First-principles data

hydroxylated m-HfO2(-111) (2.3 terminal OH/nm², 2.3 bridging OH/nm²), reaction Hf(NMe2)4 → Hf(NMe2)3* + NMe2* (Hf(NMe2)4 = tetrakis(dimethylamido)hafnium) at a full inhibitor layer of aniline (bound by aniline + OH* → C6H6N* + H2O; 4.6 per nm²), 1.31 nm² cell, gas at 10 Pa
functional: transition-state theory on rev-vdW-DF2//r2SCAN+rVV10
remark: not checked against measurements; from a constrained structure, not a true saddle; the final products' energy is unknown; the inhibitors move aside, over an unknown barrier; with estimated vibrations
log10 of the net turnover frequency in s⁻¹ at 150 °C, neglecting competing reactions: -149.7
log10 of the net turnover frequency in s⁻¹ at 250 °C, neglecting competing reactions: -122.8
log10 of the net turnover frequency in s⁻¹ at 350 °C, neglecting competing reactions: -104.5

bare Cu(111), reaction Ru(tmm)(CO)3 → Ru(tmm)(CO)2* + CO* (Ru(tmm)(CO)3 = tricarbonyl(trimethylenemethane)ruthenium) at a full inhibitor layer of HCOOH (bound by HCOOH → CHO2* + ½ H2; 6.7 per nm²), less one molecule per cell,, 1.48 nm² cell, gas at 10 Pa
functional: transition-state theory on r2SCAN+rVV10
remark: not checked against measurements; from a constrained structure, not a true saddle; the inhibitors move aside, over an unknown barrier; the product can fall back, so it assumes a further step that takes 1 s; the top may be a constrained point on the way into the layer; with estimated vibrations
log10 of the net turnover frequency in s⁻¹ at 150 °C, neglecting competing reactions: -13.7
log10 of the net turnover frequency in s⁻¹ at 250 °C, neglecting competing reactions: -13.6
log10 of the net turnover frequency in s⁻¹ at 350 °C, neglecting competing reactions: -13.5

W (110), bare, reaction [C3H4F3S]* + HfCl4 → Cl* + [C3H4F3S]HfCl3 at a full inhibitor layer of CF3C2H4SH (bound by CF3C2H4SH → C3H4SF3* + ½ H2; 6.1 per nm²), 1.48 nm² cell, gas at 10 Pa
functional: transition-state theory on optB88-vdW//r2SCAN+rVV10
remark: not checked against measurements; a structure isn't fully relaxed; from a constrained structure, not a true saddle; the final products' energy is unknown; with estimated vibrations
log10 of the net turnover frequency in s⁻¹ at 150 °C, neglecting competing reactions: -59.7
log10 of the net turnover frequency in s⁻¹ at 250 °C, neglecting competing reactions: -48.5
log10 of the net turnover frequency in s⁻¹ at 350 °C, neglecting competing reactions: -40.9

amorphous SiO2 with 4.1 OH/nm², reaction Co(CO)3(NO) → Co(CO)2(NO)* + CO at a full inhibitor layer of (dimethylamino)trimethylsilane (bound by SiMe3(NMe2) + H* → SiC3H9* + C2H7N; 2.8 per nm²), 1.45 nm² cell, gas at 10 Pa
functional: transition-state theory on r2SCAN+rVV10
remark: not checked against measurements; one patch of a glass that a learned potential made; the slab has a lower form; with estimated vibrations
log10 of the net turnover frequency in s⁻¹ at 150 °C, neglecting competing reactions: -14.6
log10 of the net turnover frequency in s⁻¹ at 250 °C, neglecting competing reactions: -11.7
log10 of the net turnover frequency in s⁻¹ at 350 °C, neglecting competing reactions: -9.7